Calculated properties

NiFe3(010) surface in Immm, 9.8 Å thick / PET-OMat-S (machine-learned potential) / E_surf 2.20 J m-2
Cu3Ag7(010) surface in Amm2, 4.0 Å thick / PBEsol / E_surf 1.25 J m-2
Eu2O2S in P-3m1, (11-20) surface, 3.8 Å film / CHGNet 0.3.0 (machine-learned potential) / E_surf 0.68 J m-2
Pd3As2(010) surface in Ibam, 15.4 Å thick / PBEsol / E_surf 0.76 J m-2
MgBa2B2S6(100) surface in C2/m, 5.0 Å thick / rSCAN (remark: doubtful: it includes the strain energy of another functional's geometry) / E_surf 0.50 J m-2
Pb4Se3Te in Imm2, (100) surface, 6.2 Å film / LDA (remark: doubtful: it includes the strain energy of another functional's geometry) / E_surf 0.21 J m-2
VBaS3(110) surface in C2221, 5.7 Å thick / HSE06 (remark: doubtful: it includes the strain energy of another functional's geometry) / E_surf 0.20 J m-2
CeSbTe(100) surface in P4/nmm, 8.6 Å thick / r2SCAN (remark: doubtful: the cell isn't fully relaxed) / E_surf 0.66 J m-2
NiMn2Cr(110) surface in P4/mmm, 4.1 Å thick / MEAM (force field) / E_surf 1.55 J m-2
tetragonal GeP in I4mm, (110) surface, 10.0 Å film / r2SCAN / E_surf 0.57 J m-2
Mo2VTi2(0001) surface in R-3m, 13.5 Å thick / HSEsol (remark: doubtful: it includes the strain energy of another functional's geometry) / E_surf 2.69 J m-2
Co2Fe(001) surface in C2/m, 7.9 Å thick / r2SCAN (remark: doubtful: it includes the strain energy of another functional's geometry) / E_surf 2.90 J m-2
AlNbO4 in P2/c, (001) surface, 4.9 Å film / PBEsol / E_surf 1.27 J m-2
Zr3C2O in C2/m, (010) surface, 4.9 Å film / BEEF-vdW (remark: doubtful: it includes the strain energy of another functional's geometry) / E_surf 2.36 J m-2
CuYAs2(100) surface in I4/mmm, 5.8 Å thick / SevenNet-l3i5 (machine-learned potential) / E_surf 0.89 J m-2
VNbCSn in P-6m2, (11-20) surface, 7.9 Å film / r2SCAN / E_surf 2.01 J m-2